Relaxed structures from a DFT study of C on As's site at the As core of the 30° Shockley partial in BAs (F-43m)

They can include metastable forms and reference structures, such as a clean host or a free molecule. Learned potentials proposed many of the starting structures, and made any amorphous part.

The defect in the dipole's cell (As287B288C, charge -1), relaxed in r2SCAN:
576
Lattice="18.0959 -16.6167 0.8433 17.1672 16.6167 -0.6945 0 0 13.5337" pbc="T T T"
As 10.556 7.946 -0.268
B 12.528 8.634 -0.169
B 24.258 8.658 -0.213
B 14.555 3.094 -0.059
As 14.515 5.168 -0.115
As 20.397 5.181 -0.094
B 16.475 5.861 -0.093
B 22.336 5.883 -0.139
As 16.463 7.934 -0.105
As 22.32 7.947 -0.148
B 18.42 8.625 -0.101
As 12.548 10.718 -0.148
As 18.432 10.698 -0.078
B 14.524 11.398 -0.086
B 20.387 11.39 -0.098
As 18.505 2.413 -0.022
B 20.441 3.112 -0.048
As 14.575 13.473 -0.018
As 20.426 13.46 -0.043
B 16.549 14.167 0.006
As 10.722 -0.404 0.145
B 12.682 0.323 0.079
B 18.59 0.341 0.063
B 22.654 -2.407 0.223
B 10.911 -2.451 0.267
As 24.712 -5.854 0.379
B 9.011 -5.189 0.393
As 8.982 -3.103 0.377
As 26.689 -3.016 0.421
As 7.086 -5.907 0.496
B 26.684 -5.13 0.471
B 5.211 -2.479 0.604
As 5.419 -0.403 0.678
B 28.712 -2.373 0.774
B 3.465 0.332 0.78
As 34.776 -0.356 0.97
B 32.862 0.354 1.019
As 3.582 2.416 0.993
B 5.587 3.07 1.054
As 5.612 5.165 1.143
As 28.86 -0.293 1.155
B 29.116 3.189 1.296
As 29.139 5.239 1.324
B 7.587 5.85 1.314
B 25.251 5.918 1.441
As 25.238 7.968 1.445
B 9.568 8.659 1.388
As 9.62 2.351 1.502
As 27.182 2.525 1.487
As 11.556 5.161 1.496
As 23.32 5.198 1.539
As 13.515 7.941 1.539
As 21.431 2.422 1.645
B 11.589 3.077 1.566
B 23.357 3.13 1.582
As 17.466 5.172 1.608
B 13.522 5.86 1.558
B 19.413 5.864 1.598
As 19.395 7.932 1.587
B 15.481 8.628 1.582
B 21.341 8.622 1.557
As 15.497 10.705 1.607
As 21.341 10.683 1.578
B 17.462 11.394 1.623
B 21.527 0.35 1.728
As 15.566 2.409 1.655
B 17.512 3.102 1.656
As 17.506 13.469 1.683
B 19.467 14.161 1.671
B 17.757 -13.474 1.843
As 13.732 -0.363 1.772
As 19.593 -0.349 1.761
As 25.399 -0.292 1.752
B 15.664 0.338 1.751
As 15.798 -14.172 1.854
As 17.802 -11.403 1.906
B 19.765 -10.715 1.923
As 19.781 -8.639 1.949
B 15.866 -7.944 1.946
As 15.848 -5.876 1.934
B 17.795 -5.185 1.923
As 11.907 -3.143 1.94
As 17.748 -3.114 1.873
B 13.831 -2.432 1.879
B 19.693 -2.421 1.869
B 9.79 0.294 1.872
B 13.916 -10.696 1.958
As 13.919 -8.633 1.977
B 21.747 -7.953 1.991
As 21.738 -5.873 1.974
B 11.943 -5.206 1.984
B 23.701 -5.172 2.035
As 23.667 -3.092 1.965
B 25.621 -2.356 2.021
As 25.697 -8.665 2.138
B 10.019 -7.965 2.057
As 10.007 -5.909 2.053
As 27.679 -5.856 2.207
B 6.116 -5.255 2.222
B 8.046 -2.555 2.169
B 27.169 0.572 2.173
As 6.119 -3.208 2.268
B 29.666 -5.193 2.376
As 29.709 -3.112 2.45
B 31.714 -2.439 2.526
As 2.433 -0.363 2.469
B 0.498 0.347 2.527
B 6.241 0.326 2.466
As 8.038 -0.557 2.551
As 31.91 -0.353 2.695
B 30.032 0.351 2.777
As 6.537 2.388 2.779
As 30.084 2.456 2.927
B 28.165 5.937 3.034
B 8.571 3.031 3.098
B 26.208 3.292 3.138
As 8.575 5.137 3.059
As 26.206 5.297 3.131
As 10.554 7.95 3.117
B 10.552 5.852 3.151
B 22.34 5.873 3.245
As 22.32 7.934 3.235
B 12.528 8.637 3.216
B 24.265 8.622 3.172
As 12.546 10.723 3.239
As 12.624 2.4 3.3
As 24.325 2.461 3.278
B 14.573 3.103 3.326
B 20.445 3.106 3.335
As 14.524 5.175 3.269
As 20.399 5.175 3.289
B 16.48 5.864 3.291
As 16.464 7.936 3.278
B 18.419 8.625 3.283
As 18.427 10.696 3.305
B 14.524 11.401 3.302
B 20.379 11.383 3.287
As 20.407 13.454 3.341
B 18.599 0.341 3.444
B 24.36 0.37 3.39
As 18.507 2.412 3.361
As 14.571 13.477 3.373
B 16.549 14.168 3.395
As 18.718 -14.179 3.517
B 20.697 -13.488 3.538
As 10.9 -0.386 3.536
As 16.659 -0.352 3.464
As 22.475 -0.335 3.458
B 12.792 0.33 3.461
B 14.853 -13.463 3.573
As 14.883 -11.395 3.628
As 20.742 -11.413 3.61
B 16.834 -10.707 3.609
As 16.843 -8.636 3.633
B 18.798 -7.948 3.636
As 18.784 -5.875 3.624
B 14.863 -5.186 3.625
B 20.739 -5.186 3.645
As 14.818 -3.118 3.578
As 20.693 -3.113 3.587
B 10.938 -2.472 3.641
B 16.754 -2.423 3.552
B 22.64 -2.406 3.61
B 22.721 -10.739 3.671
As 10.996 -8.628 3.742
As 22.738 -8.649 3.696
B 12.942 -7.944 3.68
As 12.923 -5.884 3.67
B 24.709 -7.954 3.795
As 24.714 -5.856 3.761
B 9.052 -5.3 3.786
As 9.051 -3.28 3.783
As 26.703 -3.031 3.798
As 7.094 -5.944 3.881
B 26.69 -5.137 3.851
B 5.179 -2.473 3.989
B 27.231 0.568 3.998
B 28.739 -2.39 4.136
As 5.233 -0.373 4.121
B 3.353 0.349 4.206
As 34.777 -0.355 4.373
As 28.99 -0.316 4.416
B 32.847 0.351 4.425
As 3.554 2.431 4.388
B 5.559 3.107 4.464
As 5.599 5.185 4.539
B 29.135 3.199 4.644
As 27.214 2.518 4.717
As 29.144 5.246 4.695
B 7.583 5.854 4.702
B 9.567 8.662 4.775
As 9.648 2.362 4.883
B 11.607 3.089 4.948
As 11.563 5.168 4.878
As 23.317 5.197 4.933
B 13.528 5.864 4.941
B 25.249 5.918 4.857
As 13.517 7.942 4.923
As 25.238 7.965 4.857
B 21.343 8.621 4.939
As 25.524 -0.278 5.012
As 15.571 2.411 5.044
As 21.427 2.422 5.037
B 17.516 3.103 5.041
B 23.352 3.131 4.974
As 17.468 5.174 4.992
B 19.415 5.864 4.981
As 19.396 7.932 4.97
B 15.483 8.628 4.966
As 15.499 10.703 4.991
As 21.344 10.684 4.958
B 17.462 11.391 5.008
As 8.096 -0.564 5.142
B 21.508 0.349 5.136
As 17.507 13.464 5.07
B 19.464 14.16 5.06
As 15.794 -14.173 5.243
B 17.756 -13.477 5.231
As 13.746 -0.361 5.185
As 19.582 -0.35 5.162
B 9.908 0.311 5.198
B 15.675 0.34 5.15
As 17.801 -11.404 5.29
B 13.919 -10.692 5.337
B 19.766 -10.716 5.306
As 19.782 -8.639 5.332
B 15.866 -7.943 5.329
As 15.848 -5.875 5.318
B 17.795 -5.185 5.306
As 11.912 -3.142 5.334
As 17.747 -3.114 5.257
As 23.68 -3.081 5.343
B 13.837 -2.433 5.269
B 19.69 -2.422 5.256
As 13.92 -8.632 5.359
B 21.748 -7.952 5.373
As 21.742 -5.87 5.355
B 11.945 -5.209 5.375
B 23.708 -5.166 5.416
B 25.646 -2.343 5.384
As 25.696 -8.662 5.523
B 10.022 -7.974 5.467
As 10.015 -5.927 5.472
B 8.072 -2.57 5.468
As 27.676 -5.852 5.594
B 6.12 -5.253 5.595
As 6.132 -3.2 5.631
B 29.66 -5.186 5.765
As 29.697 -3.1 5.845
B 6.345 0.312 5.796
B 31.696 -2.432 5.917
As 2.405 -0.364 5.883
B 0.497 0.348 5.93
As 31.82 -0.34 6.108
B 29.866 0.387 6.196
As 6.557 2.381 6.151
As 30.036 2.47 6.317
As 8.578 5.135 6.44
B 28.175 5.912 6.42
B 8.579 3.026 6.479
B 26.269 3.119 6.511
As 26.242 5.203 6.51
B 10.554 5.85 6.534
As 10.555 7.948 6.5
B 22.336 5.88 6.629
As 22.319 7.943 6.62
B 12.529 8.635 6.598
B 24.259 8.649 6.556
As 12.548 10.719 6.62
B 24.509 0.382 6.739
As 12.616 2.399 6.69
As 18.505 2.413 6.747
As 24.347 2.442 6.654
B 14.569 3.101 6.713
B 20.44 3.111 6.721
As 14.522 5.174 6.654
As 20.396 5.179 6.674
B 16.479 5.864 6.676
As 16.464 7.937 6.663
B 18.421 8.625 6.667
As 18.431 10.698 6.69
B 14.525 11.398 6.682
B 20.386 11.386 6.67
As 20.422 13.458 6.723
As 22.554 -0.337 6.819
B 18.589 0.341 6.834
As 14.575 13.474 6.75
B 16.549 14.167 6.775
As 18.716 -14.177 6.906
B 20.688 -13.48 6.932
B 16.755 -2.424 6.937
As 10.814 -0.391 6.941
As 16.661 -0.353 6.856
B 12.741 0.329 6.864
B 14.832 -13.47 6.961
As 14.874 -11.397 7.013
As 20.739 -11.407 6.999
B 16.83 -10.71 6.993
As 16.842 -8.637 7.016
B 18.799 -7.949 7.02
As 18.785 -5.875 7.007
B 14.865 -5.19 7.01
B 20.742 -5.185 7.028
As 14.821 -3.122 6.965
As 20.699 -3.109 6.969
B 10.926 -2.457 7.027
B 22.653 -2.407 6.99
B 22.714 -10.726 7.062
As 10.999 -8.65 7.133
As 22.735 -8.642 7.083
B 12.942 -7.952 7.065
As 12.926 -5.89 7.057
As 24.711 -5.853 7.146
B 24.708 -7.951 7.179
B 9.029 -5.228 7.176
B 26.684 -5.13 7.238
As 9.015 -3.167 7.178
As 26.689 -3.016 7.188
As 7.088 -5.92 7.267
B 5.211 -2.481 7.372
B 28.712 -2.372 7.541
As 5.356 -0.396 7.492
B 3.425 0.337 7.57
As 34.778 -0.356 7.745
B 32.864 0.354 7.791
As 3.566 2.424 7.765
B 5.561 3.1 7.839
As 28.861 -0.292 7.922
As 5.601 5.182 7.918
B 29.117 3.189 8.064
As 29.139 5.239 8.093
B 7.583 5.852 8.085
B 25.251 5.919 8.21
As 25.239 7.969 8.217
B 9.567 8.659 8.157
As 9.616 2.35 8.273
As 27.182 2.526 8.254
B 11.586 3.077 8.334
B 23.358 3.13 8.35
As 11.555 5.16 8.264
As 23.32 5.198 8.308
B 13.522 5.86 8.326
As 13.515 7.941 8.307
B 21.342 8.623 8.325
As 21.344 10.684 8.346
As 15.567 2.409 8.429
As 21.432 2.422 8.413
B 17.513 3.102 8.427
As 17.466 5.173 8.377
B 19.414 5.865 8.366
As 19.396 7.932 8.355
B 15.482 8.628 8.35
As 15.497 10.705 8.375
B 17.463 11.394 8.392
B 19.47 14.163 8.44
As 19.593 -0.349 8.53
As 25.399 -0.292 8.519
B 15.666 0.338 8.532
B 21.527 0.35 8.497
As 17.508 13.47 8.451
As 15.798 -14.172 8.623
B 17.757 -13.475 8.614
As 17.748 -3.114 8.641
B 13.834 -2.433 8.649
B 19.693 -2.421 8.637
As 13.736 -0.363 8.567
B 9.783 0.295 8.611
As 17.802 -11.403 8.675
B 13.916 -10.696 8.726
B 19.765 -10.715 8.694
As 13.919 -8.633 8.745
As 19.781 -8.64 8.718
B 15.866 -7.944 8.714
As 15.848 -5.876 8.703
As 21.738 -5.874 8.742
B 17.796 -5.185 8.69
As 11.911 -3.141 8.712
As 23.667 -3.092 8.732
B 10.019 -7.961 8.839
B 21.747 -7.954 8.761
As 10.008 -5.905 8.847
B 11.944 -5.205 8.753
B 23.701 -5.173 8.803
B 25.62 -2.356 8.788
As 25.696 -8.664 8.905
B 8.045 -2.536 8.923
B 27.169 0.572 8.94
As 27.679 -5.856 8.975
B 6.119 -5.254 8.987
As 6.127 -3.207 9.033
B 29.666 -5.193 9.143
As 29.709 -3.112 9.218
B 6.269 0.332 9.235
B 31.714 -2.44 9.294
As 8.052 -0.549 9.28
As 2.441 -0.363 9.262
B 0.504 0.346 9.31
As 31.91 -0.354 9.465
B 30.032 0.351 9.545
As 6.533 2.389 9.539
As 30.085 2.455 9.695
As 8.57 5.132 9.825
B 28.165 5.938 9.804
B 8.554 3.026 9.866
B 26.208 3.292 9.906
As 26.206 5.297 9.9
B 10.545 5.845 9.919
As 10.552 7.946 9.885
B 24.266 8.633 9.941
As 24.325 2.461 10.045
As 14.518 5.169 10.037
B 22.341 5.877 10.013
As 16.463 7.935 10.046
As 22.323 7.941 10.004
B 12.526 8.634 9.984
As 12.545 10.721 10.006
As 12.607 2.387 10.072
As 18.508 2.413 10.13
B 14.56 3.096 10.095
B 20.446 3.108 10.103
As 20.401 5.178 10.057
B 16.476 5.862 10.059
B 18.419 8.626 10.05
As 18.43 10.697 10.073
B 14.523 11.399 10.07
B 20.382 11.388 10.053
As 14.572 13.476 10.14
As 20.416 13.457 10.106
As 16.66 -0.352 10.238
As 22.476 -0.335 10.225
B 12.74 0.319 10.247
B 18.6 0.341 10.215
B 24.361 0.37 10.157
B 16.55 14.167 10.164
As 18.719 -14.179 10.291
B 14.853 -13.463 10.342
B 20.698 -13.489 10.317
As 14.816 -3.117 10.349
B 16.754 -2.423 10.321
As 10.818 -0.396 10.343
As 14.883 -11.395 10.396
As 20.743 -11.414 10.383
B 16.834 -10.707 10.377
As 16.844 -8.636 10.4
B 12.941 -7.942 10.449
B 18.799 -7.948 10.405
As 12.922 -5.881 10.44
As 18.784 -5.876 10.391
B 14.863 -5.186 10.394
B 20.739 -5.186 10.412
As 20.693 -3.113 10.355
B 10.927 -2.466 10.398
B 22.64 -2.406 10.377
B 22.721 -10.74 10.45
As 22.738 -8.65 10.469
As 10.996 -8.628 10.515
As 24.713 -5.857 10.529
B 24.709 -7.955 10.564
B 9.039 -5.246 10.572
B 26.69 -5.138 10.618
As 9.025 -3.202 10.584
As 26.703 -3.031 10.565
As 7.098 -5.928 10.652
B 5.186 -2.47 10.746
B 27.231 0.568 10.764
B 28.738 -2.39 10.903
As 5.326 -0.393 10.904
B 3.419 0.337 10.993
As 34.776 -0.356 11.146
As 28.989 -0.316 11.183
B 32.846 0.351 11.195
As 3.574 2.422 11.161
B 5.58 3.08 11.246
As 5.608 5.168 11.315
B 29.135 3.197 11.411
As 27.214 2.517 11.483
As 29.145 5.243 11.461
B 7.586 5.851 11.472
B 9.566 8.66 11.542
As 9.571 2.278 11.641
As 11.539 5.135 11.645
B 25.249 5.922 11.624
As 25.237 7.971 11.624
B 11.554 3.035 11.711
B 23.353 3.133 11.741
As 23.318 5.2 11.7
B 13.511 5.845 11.707
B 19.416 5.869 11.748
As 13.509 7.931 11.689
As 19.4 7.94 11.736
B 15.478 8.621 11.732
B 21.35 8.637 11.706
As 21.358 10.707 11.724
As 25.524 -0.278 11.778
As 15.565 2.409 11.81
As 21.428 2.423 11.804
B 17.512 3.103 11.808
As 17.467 5.175 11.759
As 15.497 10.699 11.757
B 17.462 11.389 11.775
As 17.51 13.464 11.836
B 19.47 14.159 11.826
As 19.585 -0.349 11.929
B 15.661 0.339 11.918
B 21.51 0.35 11.903
As 15.794 -14.173 12.011
B 17.757 -13.477 12.001
As 17.747 -3.114 12.025
B 13.826 -2.432 12.036
B 19.691 -2.421 12.023
As 13.722 -0.362 11.952
B 9.53 0.137 11.96
As 17.802 -11.404 12.059
B 13.919 -10.692 12.104
B 19.767 -10.717 12.076
As 13.921 -8.631 12.126
As 19.783 -8.64 12.1
B 21.749 -7.952 12.143
B 15.867 -7.942 12.096
As 15.849 -5.875 12.085
As 21.742 -5.87 12.123
B 11.94 -5.201 12.143
B 17.795 -5.185 12.073
As 11.898 -3.135 12.101
As 23.68 -3.081 12.11
C 8.089 -0.602 12.064
B 10.018 -7.962 12.234
As 10.006 -5.908 12.24
B 23.708 -5.167 12.183
B 25.646 -2.344 12.151
B 8.058 -2.232 12.212
As 25.696 -8.665 12.29
As 27.676 -5.854 12.361
B 6.141 -5.209 12.359
As 6.169 -3.138 12.395
B 29.66 -5.187 12.532
B 6.688 0.148 12.493
As 29.697 -3.101 12.612
As 2.424 -0.366 12.646
B 31.696 -2.432 12.684
B 0.509 0.347 12.695
As 31.816 -0.34 12.874
As 6.618 2.306 12.908
B 29.863 0.386 12.963
As 30.035 2.469 13.083
B 8.579 3.035 13.237
As 8.583 5.134 13.207
B 28.175 5.911 13.183
B 26.269 3.119 13.277
As 26.242 5.203 13.275
B 10.552 5.849 13.3
As 12.595 2.388 13.448
As 24.347 2.442 13.42
B 24.51 0.382 13.506
As 16.66 -0.352 13.617
As 22.555 -0.337 13.586
As 18.723 -14.179 13.673
B 14.831 -13.469 13.727
B 20.698 -13.484 13.698
As 14.817 -3.121 13.729
As 20.699 -3.109 13.736
B 16.753 -2.424 13.702
As 14.874 -11.397 13.78
As 20.743 -11.411 13.766
B 16.83 -10.709 13.76
B 22.72 -10.733 13.829
As 16.842 -8.637 13.783
B 12.941 -7.951 13.83
B 18.798 -7.948 13.787
As 12.925 -5.888 13.821
As 18.785 -5.874 13.773
B 14.864 -5.19 13.776
B 20.742 -5.184 13.794
As 10.999 -8.652 13.893
As 22.737 -8.646 13.851
B 24.709 -7.953 13.946
